Crystal	System	Method	Remark	Result
aluminum-doped Hf$_{0.5}$Zr$_{0.5}$O$_2$ in the polar Pca2_1 phase, Al on 6.25% of cation sites with compensating V_O on 1.56% of O sites	ε = 0% (biaxial), (111) film, Hf$_{15}$Zr$_{15}$Al$_2$O$_{63}$ SQS supercell, uniform P reversal, spacer and polar layers trading places	DFT-r2SCAN	not checked against measurements; another path to the same state is lower	switching barrier 41.6 meV per formula unit
surface reaction CHCHC(CHC)CHCH_ads → CHCHC(CHC)CHC_ads + H_ads on single-crystal Ni(111)	-	r2SCAN+rVV10//rev-vdW-DF2	the same calculation in rev-vdW-DF2 missed its lab check	activation barrier from the adsorbed reactant 0.61 eV
gas-phase reaction AlF3 → AlF2 + F	-	r2SCAN-D4//PBE0-D3(BJ)	not checked against measurements	bond dissociation enthalpy at 298 K 629.1 kJ/mol
gaseous ReO3(NEt2)	-	PBE0-D3(BJ)	-	Re-O distance (centre to ligand) 1.700 Å; Re-N distance (centre to ligand) 1.889 Å; intrinsic atomic orbital charge on the central Re 2.01 e; Bader charge on the central Re 2.85 e
complexation of aqueous [MoO$_2$(H$_2$PO$_4$)(OH)(H$_2$O)$_2$] by H$_3$PO$_4$ to form [MoO$_2$(H$_2$PO$_4$)$_2$(H$_2$O)$_2$] with loss of H$_2$O	ligand, in any protonation state: phosphate	PBE0-D3(BJ)/SMD//B3LYP-D4 with no outer waters	not checked against measurements, and ωB97M-V/SMD's mean absolute error on binding constants is 8.1 log units	log10 of the equilibrium constant at 25 °C 1.9
Si dangling bond (backed by three O) with added H near the interface of SiO2 on Si(001)	d$_{int}$ = 3.1 Å (in a-SiO$_2$, from interface #1)	DFT-r2SCAN	one site in one model; a lower structure may be missing; the same calculation in HSE06 missed its lab check	binding energy (positive if bound) relative to interstitial H 2.3 Å into the amorphous SiO2 (Fermi level at the VBM of Si) 3.23 eV; binding energy (positive if bound) relative to interstitial H 2.3 Å into the amorphous SiO2 (Fermi level at mid-gap of Si) 3.47 eV
otherwise H-covered Si(110)	band of the umbrella of SiH3 bonded to Ge (one mode per cell) at the reacting site before the step SiH3* → SiH* + H2(g) (at two bonded surface atoms (Ge-SiH3 and Ge-H)), 1.3 nm² cell	r2SCAN+rVV10	not checked against measurements; this method's intensities are noisy on Si and Ge, and weak ones by twofold or more	infrared intensity (per cell, field normal to the surface) 110 km/mol
aqueous-phase reaction [Pt(H$_2$O)$_4$]²⁺ + C$_2$H$_7$NO → [Pt(C$_2$H$_7$NO)(H$_2$O)$_2$]²⁺ + 2 H$_2$O	ligand, in any protonation state: ethanolamine	r2SCAN-D4/SMD//B3LYP-D4 with 12 explicit outer waters	the same calculation in ωB97M-V/SMD missed its lab check; the method's mean absolute error on like measurements is 1.9 log units	log10 of the binding constant at 25 °C 14.3
cleavage of the Si-N bond in Si(NH$_2$)$_3$-NHSiH$_3$ (a Si3N4 model cluster) by aqueous F⁻	1 M etchant, 3 more waters treated explicitly, associative channel	LC-ωPBE-D3(BJ)/SMD//B3LYP-D4	this method missed its lab check	Gibbs energy of the product complex relative to the separated reactants (25 °C) 16.5 kJ/mol
a-C:H with 36 at.% H (modeled as C$_{96}$H$_{54}$)	reaction C=C + H2O → C(OH)-CH of one molecule with one C=C bond, at one 1.34 Å bond picked as typical, with the attacked C bonded to 1 H and 2 C, and the double bond's other C to 1 H and 2 C at angles of 119° and 121° to the bond	r2SCAN+rVV10	this method missed its lab check on reaction energies; the glass is a bond-switching model	reaction energy (from the free gas and the empty glass, negative if favourable) 0.32 eV
Cu at the coincidence interface of Mo(110) with Ta-terminated WC-type TaN(0001)	one solute atom per 1.05 nm², matched at 15:14 surface cells, rotated by 0.4°, TaN strained by 1.4% and -0.7%	RPBE	not checked against measurements; an idealized interface, with no sites tried inside the TaN	segregation energy from a substitutional site in bulk Mo (negative if bound) (most stable site) -0.33 eV
bond-breaking step NH$_3$* → NH$_2$* + H* on fluorine-precovered iridium (111), 7.8 F nm⁻²	1.03 nm² surface supercell	RPBE//rev-vdW-DF2	any barrier to entering the layer is left out	energy of the transition state relative to the gas-phase reactant 0.18 eV